formula & space group & theory & ω$_{p}$ [eV] & root-mean-square Fermi velocity [×10⁵ m/s] & bulk resistivity × electron mean free path [×10⁻¹⁶ Ω m²] & minimum plasma frequency [eV] & maximum Drude plasma frequency [eV] & ρλ product along the best axis [×10⁻¹⁶ Ω m²] \\
\hline
Ca2Ir2GaSn3 & Cm & r²SCAN & 4.29 & 6.15 & 17.3 & 3.50 & 5.15 & 12.4 \\